Computed values

- ordered Cd0.5Zn0.5S (space group #156): Stillinger-Weber (force field) lowest optical phonon frequency at Γ (imaginary shown as negative) 98.31 cm^-1
- 2H-tungsten(IV) selenide, +3% biaxial strain in the (0001) plane, other dimensions held: PBE+D3(BJ) lowest optical phonon frequency at Γ (imaginary shown as negative) 22.69 cm^-1
- 1T-SnSe2 (space group P-3m1): rev-vdW-DF2 lowest optical phonon frequency at Γ (imaginary shown as negative) 120.6 cm^-1
- HfIrSi2 (space group #31): PET-MAD-S 1.6 (machine-learned potential) lowest optical phonon frequency at Γ (imaginary shown as negative) 91.22 cm^-1
- CoNi2Si (space group Fm-3m): SevenNet-l3i5 (machine-learned potential) lowest optical phonon frequency at Γ (imaginary shown as negative) 164.5 cm^-1
- HfZr2SnS8 (space group #82): MACE-MPA-0 (machine-learned potential) lowest optical phonon frequency at Γ (imaginary shown as negative) 47.24 cm^-1
- PtCdAl2 (space group P-3m1): PET-OMAD-S (machine-learned potential) lowest optical phonon frequency at Γ (imaginary shown as negative) 46.96 cm^-1
- ordered Cd0.5Zn0.5F2 (space group #65), -3% uniaxial strain along [100], other dimensions held: DFT-PBEsol lowest optical phonon frequency at Γ (imaginary shown as negative) -59.85 cm^-1, mean electronic dielectric constant ε∞ 2.616, n_avg (long-wavelength limit, mean over directions) 1.617
- ordered Sn0.25Si0.25Ge0.5 (space group #115), +1.2% uniaxial strain along [001]: PET-MAD-S 1.6 (machine-learned potential) lowest optical phonon frequency at Γ (imaginary shown as negative) 48.79 cm^-1
- Sn3PbO4, 2D slab, -0.8% uniaxial strain in its plane, at right angles to a shortest lattice vector: DFT-PBEsol lowest optical phonon frequency at Γ (imaginary shown as negative) 50.59 cm^-1
- W2MoSe9 (space group #65): PET-MAD-S 1.6 (machine-learned potential) lowest optical phonon frequency at Γ (imaginary shown as negative) -75.48 cm^-1
- PbAl2TiO6 (space group #155): SevenNet-l3i5 (machine-learned potential) lowest optical phonon frequency at Γ (imaginary shown as negative) -297.2 cm^-1
- Na3As-type trirubidium arsenide, +1% biaxial strain in the (0001) plane: MACE-MPA-0 (machine-learned potential) lowest optical phonon frequency at Γ (imaginary shown as negative) 34.56 cm^-1
- CdZnSeTe (space group #160): DFT (LDA) lowest optical phonon frequency at Γ (imaginary shown as negative) 38.85 cm^-1
- wurtzite zinc(II) oxide (space group #186), +1% uniaxial strain along [1-100]: PW91 lowest optical phonon frequency at Γ (imaginary shown as negative) 103.0 cm^-1
- CuAlC2O6 (space group R-3): MACE-MPA-0 (machine-learned potential) lowest optical phonon frequency at Γ (imaginary shown as negative) 86.58 cm^-1
- Ca2AsCl (space group #156): PET-MAD-S 1.6 (machine-learned potential) lowest optical phonon frequency at Γ (imaginary shown as negative) 90.40 cm^-1
- antimony tritelluride (Sb2Te3) (space group #166), at 6 GPa: PBE+D3 lowest optical phonon frequency at Γ (imaginary shown as negative) 68.65 cm^-1
- boron nitride (BN), 2D slab, +2.4% uniaxial strain along a shortest lattice vector, other dimensions held: DFT (LDA) lowest optical phonon frequency at Γ (imaginary shown as negative) 824.4 cm^-1
- ordered In0.5Ga0.5S (space group #187), +3% biaxial strain in the (0001) plane: optB88-vdW lowest optical phonon frequency at Γ (imaginary shown as negative) 48.86 cm^-1
- CsTlI3 (space group #221): SevenNet-0 (machine-learned potential) lowest optical phonon frequency at Γ (imaginary shown as negative) -30.42 cm^-1
- InAlPSb (space group #115), -3% uniaxial strain along [100], other dimensions held: SevenNet-l3i5 (machine-learned potential) lowest optical phonon frequency at Γ (imaginary shown as negative) 50.20 cm^-1
- Pb2NCl (space group #166): PET-MAD-S 1.6 (machine-learned potential) lowest optical phonon frequency at Γ (imaginary shown as negative) 50.43 cm^-1
- ordered Mo0.5W0.5S2 (space group #187), +2% biaxial strain in the (0001) plane: PET-MAD-S 1.6+D3(BJ) (machine-learned potential) lowest optical phonon frequency at Γ (imaginary shown as negative) 31.70 cm^-1
- δ′-niobium mononitride: DFT-PBE lowest optical phonon frequency at Γ (imaginary shown as negative) 172.8 cm^-1
- YInN2 (space group #156): DFT-PBEsol lowest optical phonon frequency at Γ (imaginary shown as negative) 102.4 cm^-1
- ScPO4 (space group I-4): MACE-MPA-0 (machine-learned potential) lowest optical phonon frequency at Γ (imaginary shown as negative) 46.46 cm^-1
- copper(II) stannate (CuSnO3) (space group #148): MACE-MPA-0 (machine-learned potential) (remark: not the ground state) lowest optical phonon frequency at Γ (imaginary shown as negative) 109.0 cm^-1
- ordered Cd0.5Hg0.5Se (space group #115): RPBE lowest optical phonon frequency at Γ (imaginary shown as negative) 28.99 cm^-1
- rock-salt NaCl (space group Fm-3m), +2% uniaxial strain along [001], other dimensions held: DFT-PBEsol lowest optical phonon frequency at Γ (imaginary shown as negative) 143.2 cm^-1
- CdZn2Te3 (space group I-4m2), +4.5% shear strain between [001] and [110]: r²SCAN+D3(BJ)-ATM lowest optical phonon frequency at Γ (imaginary shown as negative) 40.24 cm^-1
- HfTaC2 (space group #8): PET-OMAD-S (machine-learned potential) lowest optical phonon frequency at Γ (imaginary shown as negative) 123.0 cm^-1